Simulation summary

MgLa2Ni4Ge3 (P-4m2), neutral point defect Ni_La, 30 atoms per supercell | DFT-LDA | D(E) averaged from about 0.4 eV below to about 0.4 eV above E_F 0.707 states/eV per atom
Y3Sc3C2 (C2) | PET-OMAD-S (machine-learned potential) | Voigt–Reuss–Hill shear modulus 34.70 GPa | Young's modulus (Voigt–Reuss–Hill average) 87.14 GPa | highest zone-center phonon frequency of the computed cell 501.1 cm^-1 | mixing enthalpy with respect to Immm Y3C and Immm Sc3C 32.12 meV atom⁻¹ | Hill-averaged Poisson ratio 0.256 | v_L (polycrystal) 5.084 km s⁻¹
InGa5AlSb7 (Cm), neutral point defect v_Sb (site 5 of 7), 42 atoms per supercell | r²SCAN | average outward movement of the atoms coordinating the defect site -0.427 Å | largest host-atom relaxation distance 0.624 Å
Ba2Sc2O5 (P4/mmm), point defect Sr_Ba (8-fold site), 1 out of 8 | r²SCAN | unit-cell parameter a 4.144 Å | cell length c 8.148 Å | average bond length at the dopant site (8 nearest neighbors) 2.675 Å | relative variation of the volume per atom -1.360 %